Simulation summary

Q: What does DFT (PBEsol) give for BaAlSi (P-6m2)?
A: The density of electronic states g(E) within roughly 0.2 eV on either side of the Fermi level is 0.584 states/eV per atom, the average Fermi velocity is 4.137 10⁵ m/s, the free-carrier plasma energy averaged over all directions is 3.439 eV, the Drude ħω_p (ab-plane component) is 3.865 eV, the intraband plasma frequency ωp (E ∥ c) is 2.365 eV and the orientation-averaged ρλ product is 20.26 10⁻¹⁶ Ω m².

Task: estimate the DFT (PBEsol) result for perovskite-type LaRh3B.
Answer: bulk modulus K 186 GPa

Task: estimate the PET-OMAD-S (machine-learned potential) result for YPtAs (F-43m, No. 216).
Answer: longitudinal wave velocity of the polycrystalline aggregate 4.164 km/s, isotropic aggregate VS 1.987 km/s and Debye temperature ΘD from the average sound velocity 240.2 K

Task: estimate the DFT (PBEsol) result for CaBe2P2 (P-3m1, No. 164) (remark: doubtful).
Answer: electron effective mass m* 0.42 m_e